Calculated properties

Sr substituting for Ba in BaCu [R-3m] (1 in 14) was studied in SevenNet-0 (machine-learned potential), where its substitution energy equals -0.07 eV.